Computed values

formula, system, theory, remark, result
amorphous In-Zn oxide (In:Zn = 2:1), "In atom (neighbours O at 2.05, 2.09, 2.10, 2.14 and 2.40 Å; nearest metal Zn at 2.95 Å; 3.5 Å from the defect) at interstitial H (charge +1; as a hydroxyl; nearest metals Zn at 2.4 Å, In at 2.6 Å, In at 2.8 Å, In at 2.8 Å and In at 3.4 Å)", HSE06 on r2SCAN geometries, "such values missed their lab check, which had only other elements; a learned potential made the glass; includes a lasting rearrangement of the glass", C_Q(¹¹⁵In) -265 MHz; η (EFG) 0.63
amorphous InGaZnO_x (In/Ga/Zn molar ratio 3/1/1), "In atom (bonded to 6 O; 2.91 Å from the defect) (the lower in coupling of 2 such) at interstitial H (charge +1; as a hydroxyl; nearest metals Ga at 2.4 Å, In at 2.6 Å, Ga at 2.6 Å, In at 2.9 Å and In at 2.9 Å)", LAK on r2SCAN geometries, "such values missed their lab check, which had only other elements; a learned potential made the glass", C_Q(¹¹⁵In) -279 MHz
amorphous InGaZnO_x (In/Ga/Zn molar ratio 2/3/1), "In atom (neighbours O at 2.02, 2.04, 2.07, 2.18 and 2.40 Å; nearest metal Ga at 2.90 Å; 2.54 Å from the defect) at an O vacancy (charge +2; the missing O was bonded to 1 In and 2 Ga; nearest metals Ga at 2.4 Å, In at 2.5 Å, Ga at 3.4 Å, In at 3.4 Å and Ga at 3.4 Å)", HSE06 on r2SCAN geometries, "such values missed their lab check, which had only other elements; a learned potential made the glass; includes a lasting rearrangement of the glass", C_Q(¹¹⁵In) 326 MHz; η (EFG) 0.51
a-InGaO (In:Ga = 3:1), "In atom (bonded to 5 O; 2.85 Å from the defect) at interstitial H (charge -1; as a hydroxyl; nearest metals In at 2.5 Å, Ga at 2.7 Å, In at 2.8 Å, In at 2.8 Å and In at 3.1 Å)", LAK on r2SCAN geometries, "such values missed their lab check, which had only other elements; a learned potential made the glass; metals trap two of the electrons, and in HSE06 such forms are almost never as stable as charge +1", C_Q(¹¹⁵In) -253 MHz
a-InGaO (In:Ga = 1:2), "In atom (bonded to 5 O; 3.91 Å from the defect) at interstitial H (charge +1; as a hydroxyl; nearest metals Ga at 2.4 Å, In at 2.8 Å, Ga at 2.8 Å, In at 3.0 Å and Ga at 3.1 Å)", LAK on r2SCAN geometries, "such values missed their lab check, which had only other elements; a learned potential made the glass; the sign means little, as η is near 1", C_Q(¹¹⁵In) -191 MHz
a-InZnO (In:Zn = 5:1), "In atom (neighbours O at 2.02, 2.12, 2.15, 2.17 and 2.20 Å; nearest metal In at 3.17 Å; 2.36 Å from the defect) at an O vacancy (charge +2; the missing O was bonded to 4 In; nearest metals In at 2.2 Å, In at 2.2 Å, In at 2.4 Å, In at 2.4 Å and In at 3.0 Å)", HSE06 on r2SCAN geometries, "such values missed their lab check, which had only other elements; a learned potential made the glass; the sign means little, as η is near 1", C_Q(¹¹⁵In) 220 MHz; η (EFG) 0.95
a-InGaO (In:Ga = 2:1), "In atom (bonded to 6 O; to 7 O without the defect; 3.91 Å from the defect) at an O vacancy (charge +2; the missing O was bonded to 2 In and 1 Ga; nearest metals In at 2.0 Å, In at 2.1 Å, Ga at 2.4 Å, In at 2.9 Å and Ga at 3.4 Å)", LAK on r2SCAN geometries, "such values missed their lab check, which had only other elements; a learned potential made the glass; includes a lasting rearrangement of the glass", C_Q(¹¹⁵In) 88 MHz
a-InZnO (In:Zn = 1:1), "In atom (with a share of the trapped electrons; neighbours O at 2.11, 2.11 and 2.18 Å; nearest metal Zn at 2.90 Å; 1.37 Å from the defect) at an O vacancy (charge 0; the missing O was bonded to 2 In and 2 Zn; nearest metals In at 1.4 Å, Zn at 1.7 Å, In at 2.6 Å, Zn at 2.7 Å and Zn at 3.0 Å)", LAK on r2SCAN geometries, "such values missed their lab check, which had only other elements; a learned potential made the glass; it may ionize in a larger cell", C_Q(¹¹⁵In) 388 MHz; η (EFG) 0.21
a-InGaO (In:Ga = 1:1), "In atom (bonded to 5 O; 3.58 Å from the defect) at an O vacancy (charge 0; the missing O was bonded to 1 In and 2 Ga; nearest metals Ga at 1.5 Å, Ga at 1.7 Å, In at 2.3 Å, In at 3.5 Å and In at 3.6 Å)", LAK on r2SCAN geometries, "such values missed their lab check, which had only other elements; a learned potential made the glass", C_Q(¹¹⁵In) 391 MHz
amorphous InGaZnO_x (In/Ga/Zn molar ratio 10/1/1), "In atom (bonded to 6 O; to 5 O without the defect; 2.83 Å from the defect) at an O vacancy holding two H (charge +2; as one H on metal and a hydroxyl; the missing O was bonded to 2 Ga and 1 Zn; nearest metals Ga at 1.8 Å, Zn at 1.9 Å, Ga at 2.8 Å, Ga at 3.2 Å and In at 3.5 Å)", HSE06 on r2SCAN geometries, "such values missed their lab check, which had only other elements; a learned potential made the glass", C_Q(¹¹⁵In) -347 MHz